DFT results

crystal & space group & method & maximum principal value of the zirconium Born effective charge tensor [e] & greatest of the three principal refractive indices \\
\hline
Rb$_{2}$ZrSnTe$_{4}$ & C2/c & derived from perturbation theory for the dielectric response (r2SCAN) & 6.86 & 3.15 \\